crystal	space group	case	method	remark	result
C3Si5	Cm	-	rev-vdW-DF2	-	density of states within about 0.2 eV of the Fermi level 0.107 states/eV per atom
HfSrTe6	-	isolated sheet	PBEsol	-	density of states within about 0.2 eV of the Fermi level 0.360 states/eV per atom
NbSi4Ti2V	Pmmm	-1.5% equibiaxial strain in (001)	PBE	-	density of states within about 0.2 eV of the Fermi level 0.603 states/eV per atom; energy relative to the unstrained cell 3.246 meV/atom; mean in-plane stress, positive in tension -2.199 GPa
AgAl2Ti	P4/mmm	-	PBE	-	density of states within about 0.2 eV of the Fermi level 0.496 states/eV per atom; mean Fermi velocity 4.473 10⁵ m/s; shear modulus (Hill average) 59.03 GPa; Young's modulus (Hill average) 149.9 GPa; elastic constant C11 174.8 GPa; elastic constant C12 71.25 GPa
C2CrTi	R-3m	biaxially strained by +1.6% in the (11-20) plane, cell otherwise fixed	LDA	-	density of states within about 0.2 eV of the Fermi level 0.506 states/eV per atom; mean Fermi velocity 2.717 10⁵ m/s
MoReS2Se2	-	isolated sheet, +4.5% in-plane uniaxial strain perpendicular to the shortest lattice vector	PBE+SOC	-	density of states within about 0.2 eV of the Fermi level 0.509 states/eV per atom
C2La6PbZn	P4/mmm	-	revPBE	-	density of states within about 0.2 eV of the Fermi level 0.877 states/eV per atom
Co3Cu2	P3m1	-1% equibiaxial strain in (0001)	PBEsol	-	density of states within about 0.2 eV of the Fermi level 0.833 states/eV per atom; spin polarisation near the Fermi level -58.91 %; largest spin moment on one atom 1.596 μB
B2NP	P3m1	-	LDA	-	density of states within about 0.2 eV of the Fermi level 0.344 states/eV per atom
GeSi3C3Sn	P3m1	+1.5% biaxial strain in the (0001) plane	PBEsol	-	density of states within about 0.2 eV of the Fermi level 0.126 states/eV per atom; mean in-plane stress, positive in tension 3.615 GPa
Mn2AsCl	P4mm	-	LDA	not the ground state	density of states within about 0.2 eV of the Fermi level 0.698 states/eV per atom; mean Fermi velocity 2.279 10⁵ m/s; spin polarisation near the Fermi level 63.01 %; largest spin moment on one atom 1.601 μB
BiSbTe3	R3m	-	rev-vdW-DF2	-	density of states within about 0.2 eV of the Fermi level 0.297 states/eV per atom